Formula & Symmetry & Functional & Average high-frequency dielectric constant & Orientationally averaged refractive index in the long-wavelength limit & ne − no \\
\hline
Zn2MgBeS4 & P-42m & GGA-PBEsol & 5.420 & 2.328 & 0.000 \\